DFT-PBEsol predicts that Ti2Nb3CN4 (Immm) (biaxially strained by +1.2% in the (010) plane) has a N(E) within ~0.2 eV of E_F of 0.423 states/eV per atom and a ⟨σ_∥⟩ (tension positive) of 7.996 GPa.
DFT (LDA) gives Ru6Ge2Si (P-6) (biaxially strained by -0.5% in the (0001) plane) a N(E) within ~0.2 eV of E_F of 0.812 states/eV per atom, an E(ε) − E(0) of 0.960 meV atom⁻¹ and a ⟨σ_∥⟩ (tension positive) of -2.226 GPa.
DFT (LDA) predicts that a free-standing 2D crystal of TaSnS2Se2 has a N(E) within ~0.2 eV of E_F of 0.407 states/eV per atom.
DFT (LDA) gives calcium titanium chromium oxide (Ca2TiCrO6) (P4/mmm) a N(E) within ~0.2 eV of E_F of 0.268 states/eV per atom, a spin polarization around the Fermi energy of 93.51 % and a maximum site-projected spin moment of 1.463 μ_B.